Computed values

Q: What does DFT-PBEsol give for Ti_{Al} in wurtzite AlN in P6_3mc, no. 186 (q = -1, 2 unpaired spins)?
A: The nearest-neighbor Ti–N distance (3 N atoms) is 2.02 Å, the stretching force constant between titanium and each of its 3 nearest nitrogen atoms is 10.3 eV/Å², the d(Ti–N) for the 4th nearest N atom is 2.22 Å and the k_stretch(Ti–N) for the 4th nearest N is 4.6 eV/Å².